DFT results

compound & symmetry & case & method & remark & result \\
\hline
bilayer of boron phosphide on MoSSe (S-Mo-Se from the bottom) in AbA Ba stacking & - & stacking notation starts at the bottom, capitals mark anions, common in-plane lattice imposed on the layers & optB86b-vdW & not checked against measurements & Δφ (electrostatic potential in vacuum, above minus below) 854.3 mV; in-plane rigid-layer mode frequency 13.0 1/cm; wavenumber of the rigid-layer breathing mode 53.3 1/cm \\
ScAl & Pm-3m, cubic & anti-site disordering, order parameter η = 0.00 (η = 1 ordered, η = 0 random), parallel initial spins, ions fixed at their sites, isotropic average over directions & LDA + Kubo-Greenwood on PBEsol geometries & not checked against measurements; the lattice partly rebuilt itself on relaxing; a cell changed shape, which a film might not allow; relaxed without spin & spin-resolved residual resistivity for spin aligned with the starting magnetization 340 uOhm cm; single-spin-channel residual resistivity ρ$_{0}$ (spin antiparallel to the initial magnetisation) 340 uOhm cm \\
the reaction Cu(dmap)2* → Cu(CH3N(CH3)CH2C(CH3)O)(dmap)* + H* on Al-terminated θ-CuAl2(001) precovered with 2.7 C2H5 per nm² & - & 1.83 nm² cell, dmap: 1-dimethylamino-2-propoxide & rev-vdW-DF2 & this method missed its lab check on clean surfaces' barriers; the clean surface was searched harder than the layer; further bonds break past the saddle & transition-state energy relative to that on the clean surface, both referenced to the gas phase 0.14 eV \\
Al(acac)(CH3) adsorbed on Rh(100) & - & acac: acetylacetonate & optB88-vdW//rev-vdW-DF2 & the same calculation in rev-vdW-DF2 missed its lab check & energy of formation from Al(s), CH$_{4}$(g), H$_{2}$O(g) and H$_{2}$(g) 1.10 eV \\
alpha-Al2O3 & R-3c & C on O's site next to Ge on Al's site, charge 0, spin 1/2, about C1 symmetry, nucleus: Ge with 1 C at 1.83 Å and 5 O at 1.88 to 2.09 Å, part of the defect, 1.83 Å from the atom with the most spin & HSE06 & - & germanium-73 quadrupole coupling constant (QCC) 81.9 MHz; η$_{EFG}$ 0.22; Voronoi spin population of the atom 0.011 electrons; s-projected spin magnetization within the atom's PAW sphere -0.008 electrons; PAW-sphere p spin population of the atom -0.001 electrons; N$_{d}$↑ − N$_{d}$↓ in the atom's PAW sphere 0.009 electrons \\
3C-SiC & F-43m, cubic & Fe incorporated on the Si sublattice ($\mathrm{Fe_{Si}}$), 3C polytype, charge -1, spin 5/2, about Td symmetry, nucleus: Si with 4 C at 1.85 to 1.89 Å, 3.08 Å from the atom with the most spin, mean of 12 alike & r2SCAN on HSE06 geometries & the isotropic part lacks core polarization & ²⁹Si isotropic hf coupling (A$_{xx}$ + A$_{yy}$ + A$_{zz}$)/3 -4.50 MHz; anisotropic part b of the silicon-29 hyperfine interaction (where A∥ = a + 2b) -0.57 MHz \\
near-interfacial O_i defect in an a-HfO$_{2}$/a-In$_{2}$O$_{3}$ stack & - & interface 1, depth 1.4 Å into a-In$_{2}$O$_{3}$, CN(In) = 2 and CN(O) = 1 for charge +2, CN(In) = 4 for charge -2 & TASK & one site in one model; a metastable level in HSE06; the glass itself may hold the carrier; its depth differs with its charge; the same calculation in HSE06 missed its lab check & (+1/0) charge transition level above the a-In$_{2}$O$_{3}$ VBM 0.15 eV \\
a-HfAl$_{2}$O$_{5}$ & - & reaction Al-O + HCl → Al-Cl + H-O of one molecule with one Al-O bond, single site chosen for a low-energy TS and product: bond length 1.8 Å, Al under attack bound to 4 O, departing O bound to 3 Al with angles of 120° and 131° to that bond & r2SCAN+rVV10 & this method missed its lab check on reaction energies; a learned potential made the glass; other bonds change too; the search is unsure in glasses with a metal; the molecule falls apart with no barrier; includes a lasting rearrangement of the glass & reaction energy relative to the gas-phase molecule and the pristine glass (negative = exothermic) -0.41 eV \\
WN & Pm-3m, cubic & Ge incorporated on the W sublattice ($\mathrm{Ge_{W}}$) & RPBE on r2SCAN geometries & not checked against measurements & solution energy of Ge relative to bulk Ge and bulk W 3.84 eV \\
In-N bond breaking by HF(aq) plus H$_{3}$O⁺(aq) in InN modeled as an In(OH)$_{2}$(H$_{2}$O)-NHIn(OH)$_{2}$(H$_{2}$O) cluster & - & 1 M pre-complexed etchant, +3 explicit H2O, new metal-ligand bond forms first & ωB97M-V/SMD//B3LYP-D4 & this method missed its lab check; the metal has fewer neighbors than in many solids, so may react far more easily than its film; the metal may hold too few waters; ωB97M-V's barriers on metals are below measured ones; forms with a further bridge, which can be much lower, were left out & Gibbs free energy barrier at 25 °C (largest rise from the reactants or any preceding minimum) 78.9 kJ mol⁻¹; decadic logarithm of the Eyring–Polanyi rate per bond in s⁻¹ at 25 °C with the pre-formed etchant complex at 1 mol dm⁻³ -1.0 \\
metathesis reaction Sn(CH$_{3}$)$_{4}$ + Zn(C$_{2}$H$_{5}$)$_{2}$ → Sn(C$_{2}$H$_{5}$)(CH$_{3}$)$_{3}$ + Zn(C$_{2}$H$_{5}$)(CH$_{3}$) in the gas phase & - & - & ωB97M-V//ωB97X-D3(BJ) & not checked against measurements & Δ$_{r}$H(298 K) -8.9 kJ mol⁻¹; reaction Gibbs energy Δ$_{r}$G at 100 °C and 1 bar -16.5 kJ mol⁻¹; reaction Gibbs energy Δ$_{r}$G at 200 °C and 1 bar -18.3 kJ mol⁻¹; reaction Gibbs energy Δ$_{r}$G at 300 °C and 1 bar -20.1 kJ mol⁻¹; reaction Gibbs energy Δ$_{r}$G at 400 °C and 1 bar -21.8 kJ mol⁻¹ \\
polar orthorhombic ZrO$_{2}$ (space group 29) with cation-site In at 6.25% and compensating O vacancies on 1.56% of the O sublattice & - & (111) layer under equibiaxial strain of -2%, one Zr$_{30}$In$_{2}$O$_{63}$ special quasi-random cell, domain-wall-free switching through Pbcm with oxygen displaced across the cation layers & HSE06 on r2SCAN+rVV10 geometries & not checked against measurements & switching barrier E$_{b}$ 158.0 meV per formula unit \\